- TaCoPtZn (I-4m2, #119): PET-OMat-S (machine-learned potential) cell volume per atom 14 Å³/atom